{"compound": "excess Ru atom in non-crystalline MgAl2O4", "system": "defect charge +1, energetically preferred site of each cell, arithmetic mean over cells", "method": "DFT-r2SCAN", "remark": "this method missed its lab check; a learned potential made the glass", "nearest-neighbor distance of Ru [Å]": 2.21}